Computed values

DFT-HSE06 run on Pd6AuCu2Sn3 [Pmmm], neutral Cu vacancy, 24-atom cell finished: density of states within about 0.4 eV of the Fermi level = 0.303 states/eV per atom
DFT-r2SCAN run on tetragonal ScFeSi [#129], neutral v_Sc defect, calculated in a cell of 24 atoms finished: density of states within about 0.4 eV of the Fermi level = 0.677 states/eV per atom
HSEsol run on monoclinic TiAl₇ [#12], neutral v_Al defect (site 2 of 4), calculated in a cell of 32 atoms finished: density of states within about 0.4 eV of the Fermi level = 0.398 states/eV per atom
DFT-PBEsol run on tetragonal Pt₆AuSn [#123], neutral Bᵢ defect, calculated in a cell of 32 atoms finished: density of states within about 0.4 eV of the Fermi level = 0.805 states/eV per atom
DFT-r2SCAN run on WMoRhAl5 [P4/mmm] finished: density of states within about 0.4 eV of the Fermi level = 0.592 states/eV per atom
optB88-vdW run on tetragonal Ti₄PdZn [#123] finished: density of states within about 0.4 eV of the Fermi level = 0.797 states/eV per atom
vdW-DF3-opt2 run on orthorhombic ordered BaAg₂Ga₁.₅Al₀.₅ [#21] finished: density of states within about 0.4 eV of the Fermi level = 0.602 states/eV per atom
MS-B86bl run on tetragonal Mg₂Ir₅B₂As [#127], F_B defect, 1 of 12 replaced finished: density of states within about 0.4 eV of the Fermi level = 0.293 states/eV per atom
DFT-r2SCAN run on ZnV2O4 [I41/amd], Cd substituting for V, 1 in 8 (remark: not the ground state) finished: density of states within about 0.4 eV of the Fermi level = 0.301 states/eV per atom, spin polarisation near the Fermi level = 99.97 %, net spin moment of the cell = 13 μB, largest spin moment on one atom = 1.560 μB
rev-vdW-DF2 run on rhombohedral Ta₂V₃Co [#166] finished: density of states within about 0.4 eV of the Fermi level = 1.120 states/eV per atom
MS-B86bl run on trigonal NbW₂S₃Se₃ [#156], neutral v_S defect (site 3 of 3), calculated in a cell of 36 atoms (remark: doubtful: the cells may differ in a second way, such as a distortion that only some of them made, so their differences needn't come from the stated change) finished: density of states within about 0.4 eV of the Fermi level = 0.284 states/eV per atom
optB88-vdW run on tetragonal Pd₄AuIn₃ [#123] finished: density of states within about 0.4 eV of the Fermi level = 0.364 states/eV per atom
DFT-PBEsol run on cubic SrMnO₃ (strontium manganese trioxide) [#221] finished: density of states within about 0.4 eV of the Fermi level = 0.452 states/eV per atom, spin polarisation near the Fermi level = 84.69 %, largest spin moment on one atom = 2.438 μB; vs observed: ordered moment 2.6 μB (cubic perovskite, for Mn)
DFT-r2SCAN run on tetragonal TaV₅Cr₂ [#139] finished: density of states within about 0.4 eV of the Fermi level = 1.278 states/eV per atom, highest zone-centre vibration of the computed cell = 307.3 cm⁻¹, energy of mixing from V3Cr and Ta3Cr in the P4/mmm structure = 31.49 meV/atom
DFT-PBEsol run on tetragonal TiVGe [#139] finished: density of states within about 0.4 eV of the Fermi level = 0.629 states/eV per atom
DFT-r2SCAN run on tetragonal La₂FeAlC [#123] finished: density of states within about 0.4 eV of the Fermi level = 0.732 states/eV per atom, spin polarisation near the Fermi level = 0.49 %, shear modulus (Hill average) = 34.86 GPa, Young's modulus (Hill average) = 86.75 GPa, elastic constant C11 = 139.7 GPa, elastic constant C12 = 21.36 GPa
optPBE-vdW run on Zr3Ni8Al [Cm] finished: density of states within about 0.4 eV of the Fermi level = 0.802 states/eV per atom
DFT (LDA) run on trigonal Sr₃TaGa₂O₉ [#164] finished: density of states within about 0.4 eV of the Fermi level = 0.422 states/eV per atom
DFT-r2SCAN run on monoclinic Sc₃SnS₂ [#12] finished: density of states within about 0.4 eV of the Fermi level = 0.579 states/eV per atom
r²SCAN+SOC run on PtGe2 [P-1] finished: density of states within about 0.4 eV of the Fermi level = 0.402 states/eV per atom
r²SCAN+rVV10 run on rhombohedral trinickel carbide, Cl_C defect, doped with 12.5% chlorine finished: density of states within about 0.4 eV of the Fermi level = 0.586 states/eV per atom
DFT-r2SCAN run on Pt5Ni4Cu [P4/mmm] finished: density of states within about 0.4 eV of the Fermi level = 0.969 states/eV per atom, spin polarisation near the Fermi level = -51.43 %, largest spin moment on one atom = 0.948 μB
DFT-HSE06 run on ThSi2-type yttrium disilicide finished: density of states within about 0.4 eV of the Fermi level = 0.346 states/eV per atom
DFT (LDA) run on Ca5In [P4/mmm], Ag substituting for In, 1 in 4 finished: density of states within about 0.4 eV of the Fermi level = 1.022 states/eV per atom
DFT-PBEsol run on Sr4CuNi3Ge2Si2 [Fmm2] finished: density of states within about 0.4 eV of the Fermi level = 0.673 states/eV per atom
DFT-HSE06 run on orthorhombic LaScCu₄ [#65], Ni_Cu defect, 1 of 16 replaced finished: density of states within about 0.4 eV of the Fermi level = 0.544 states/eV per atom
DFT-r2SCAN run on orthorhombic TiV₃S₈ [#71] finished: density of states within about 0.4 eV of the Fermi level = 0.658 states/eV per atom
DFT-HSE06 run on tetragonal BaV₂P₂ [#139], C_P defect, 1 of 10 replaced finished: density of states within about 0.4 eV of the Fermi level = 0.451 states/eV per atom
BLYP run on gamma-molybdenum monocarbide, Ag_Mo defect, 1 of 18 replaced finished: density of states within about 0.4 eV of the Fermi level = 0.309 states/eV per atom
GFN1-xTB (tight binding) run on orthorhombic SnPbSi₆C₄Ge₄ [#38] finished: density of states within about 0.4 eV of the Fermi level = 0.219 states/eV per atom, energy of mixing from SnSi3C2Ge2 and PbSi3C2Ge2 in the Fmm2 structure = 4.806 meV/atom
TM run on trigonal ZrTaSeTe₃ [#156] finished: density of states within about 0.4 eV of the Fermi level = 0.436 states/eV per atom
DFT (LDA) run on tetragonal YMn₂Al₂C [#123], neutral v_Mn defect, calculated in a cell of 24 atoms finished: density of states within about 0.4 eV of the Fermi level = 0.656 states/eV per atom, spin polarisation near the Fermi level = -17.85 %, net spin moment of the cell = 6.342 μB, largest spin moment on one atom = 1.754 μB